DFT results

The initial uptake of RuO4 with no inhibitor on bare Ru(0001) versus α-cristobalite SiO2(101) with 4.9 single silanols per nm² (precursor partial pressure 10 Pa) was studied in transition-state theory on r²SCAN+rVV10 (no better than guessing on published processes) (remark: this method missed its lab check on sticking probabilities; first steps on ideal surfaces, not a film's selectivity; the limits are for a further step that takes 1 s or no time; this approach missed its lab check on selectivity; uptake on Ru(0001) may be too high), where its lower limit of log10 of the uptake rate on Ru(0001) over that on hydroxylated cristobalite (150 °C) equals 13.3, its lower limit of log10 of the uptake rate on Ru(0001) over that on hydroxylated cristobalite (250 °C) equals 11.4, its lower limit of log10 of the uptake rate on Ru(0001) over that on hydroxylated cristobalite (350 °C) equals 10.1, its upper limit of log10 of the uptake rate on Ru(0001) over that on hydroxylated cristobalite (150 °C) equals 23.6, its upper limit of log10 of the uptake rate on Ru(0001) over that on hydroxylated cristobalite (250 °C) equals 22.2 and its upper limit of log10 of the uptake rate on Ru(0001) over that on hydroxylated cristobalite (350 °C) equals 21.3.